amorphous In-Ga-Zn-O (In:Ga:Zn = 1:3:2), O atom (bonded to 2 Ga and 2 Zn; 3.96 Å from the defect) at an O vacancy (charge 0; the missing O was bonded to 1 In, 1 Ga and 2 Zn; nearest metals Ga at 1.5 Å, Zn at 1.5 Å, Zn at 2.3 Å, In at 2.7 Å and Ga at 3.4 Å)
functional: DFT (r2SCAN)
remark: such values missed their lab check; a learned potential made the glass
¹⁷O quadrupole coupling constant (C_Q): 1.35 MHz
quadrupolar asymmetry parameter ηQ: 0.82

gas-phase dissociative electron attachment e⁻ + InMe(SH) → In(SH) + CH3⁻
functional: ωB97M-V//ωB97X-D3(BJ)
remark: not checked against measurements
minimum energy thermochemically required for the reaction at 0 K: 0.80 eV

ligand redistribution NbBr5(g) + AlI3(g) → NbBr4I(g) + AlBrI2(g)
functional: collision-limit rate theory on ωB97M-V//ωB97X-D3(BJ)
remark: not checked against measurements; no saddle was found, and the real rate may be far lower
upper-bound log₁₀[k∞(100 °C)/(cm³ molec⁻¹ s⁻¹)]: -9.9
upper-bound log₁₀[k∞(200 °C)/(cm³ molec⁻¹ s⁻¹)]: -9.8
upper-bound log₁₀[k∞(300 °C)/(cm³ molec⁻¹ s⁻¹)]: -9.8
upper-bound log₁₀[k∞(400 °C)/(cm³ molec⁻¹ s⁻¹)]: -9.7

a parallel bilayer of WSe2 in AbA BcB stacking, at +2% biaxial strain, sites lettered from the bottom, anions in capitals
functional: DFT-LDA
remark: not checked against measurements
E_VBM − E_vac (top side): -5.119 eV
conduction-band minimum (CBM) measured from the upper-surface vacuum level: -4.048 eV

hydroxylated α-cristobalite SiO2(101) with 4.9 single silanols per nm², reaction O-TaCl4* + Si2H6 → O-TaHCl3* + SiH2(SiH3)Cl (ligand swap with a co-reactant; following O-H* + TaCl5 → O-TaCl4* + HCl; the grafted Ta is bonded to one O and one OH of the surface), 1.63 nm² supercell
functional: transition-state theory on r2SCAN+rVV10
remark: not checked against measurements
log10 r (r in s⁻¹ per free site), from the gas phase at 1 Torr and 100 °C: -7.5
log10 r (r in s⁻¹ per free site), from the gas phase at 1 Torr and 200 °C: -5.5
log10 r (r in s⁻¹ per free site), from the gas phase at 1 Torr and 300 °C: -4.2
log10 r (r in s⁻¹ per free site), from the gas phase at 1 Torr and 400 °C: -3.3
log10 of the rate constant in s⁻¹ from the adsorbed state at 100 °C: -2.7
log10 of the rate constant in s⁻¹ from the adsorbed state at 200 °C: 0.4

isolated neutral Zn–Xe diatomic system, most stable electronic state found, E = 0 for the dissociated atoms
functional: scalar-relativistic r2SCAN
remark: not checked against measurements
interatomic potential at 2.2 Å: 2.620 eV
interatomic potential at 2.4 Å: 1.503 eV
interatomic potential at 2.6 Å: 0.872 eV
interatomic potential at 2.8 Å: 0.503 eV
interatomic potential at 3 Å: 0.285 eV
interatomic potential at 3.25 Å: 0.133 eV

the gas-phase dissociation ReO2Me → ReO2 + CH3
functional: r2SCAN-D4//ωB97X-D3(BJ)
remark: not checked against measurements
bond dissociation energy D_0: 3.28 eV

the reaction CH3C(C)CHC(C)CH3* → CH3C(C)CH* + CH3CC* on Ru(0001) precovered with 3.9 N per nm², 1.02 nm² cell
functional: harmonic transition-state theory on r2SCAN+rVV10//rev-vdW-DF2
remark: the same calculation in rev-vdW-DF2 missed its lab check on clean surfaces' barriers; the layer rearranges into a higher form than its reference, and a lower one may exist; the search may have missed a lower arrangement of the layer
log10 of the forward rate constant in s⁻¹ at 200 °C: -2.2
log10 of the forward rate constant in s⁻¹ at 300 °C: 0.6
log10 of the forward rate constant in s⁻¹ at 400 °C: 2.5
lg(k_rev/s⁻¹) at 300 °C, site-normalised, unit coverages: 5.8

a-InGaZnO4 (low density, 5.24 g/cc), O atom (neighbours Zn at 1.99 Å (which has 4 O), In at 2.14 Å (4 O), In at 2.16 Å (4 O), In at 2.38 Å (6 O); 2.74 Å from the defect) at an O vacancy (charge +1; the missing O was bonded to 2 In and 2 Zn; nearest metals In at 2.2 Å, Zn at 2.4 Å, In at 2.5 Å, Zn at 2.6 Å and Ga at 3.7 Å)
functional: DFT (r2SCAN)
remark: a learned potential made the glass; this form is never the stable one in HSE06
s-orbital spin population in the atom's PAW sphere: 0.007 electrons
atomic p spin population (PAW sphere): 0.043 electrons

amorphous In-Ga-Zn-O (In:Ga:Zn = 2:1:1), O atom (bonded to 2 In and 1 Ga; 3.15 Å from the defect) at interstitial H (charge -1; as H on metal; nearest metals Ga at 1.6 Å, Zn at 2.4 Å, In at 2.7 Å, In at 3.3 Å and In at 3.3 Å)
functional: DFT (r2SCAN)
remark: not checked against measurements; a learned potential made the glass; usually not the lowest form at this charge; without the cell's charged background, about 0.2 eV higher per unit of positive charge; with the core hole its sign may differ
initial-state O 1s core-level shift (CLS) from the mean O binding energy in the defect-free film: -0.27 eV
initial-state oxygen 1s core-electron binding energy minus that of the same atom without the defect: -0.09 eV

Ga2O3 (amorphous), O atom (bonded to 3 Ga at 1.87 to 1.91 Å) (the higher in coupling of 2 such), defect-free, melt-quenched sample 4
functional: HSE06 on r2SCAN geometries
remark: such values missed their lab check; a learned potential made the glass
¹⁷O quadrupole coupling constant (C_Q): 6.07 MHz

the reaction OH* → H* + O* on Al-terminated RuAl(100) precovered with 20.5 O per nm², 1.07 nm² cell
functional: RPBE//rev-vdW-DF2
remark: the surface itself rearranges; an adsorbed state may be short-lived; the layer has a lower arrangement that the search missed; the barrier may be too high, as the path starts above the reactants' lowest state; the saddle has no imaginary mode on a rigid slab; may include a further rebuilding of the surface
transition-state energy relative to the separately adsorbed products: 2.14 eV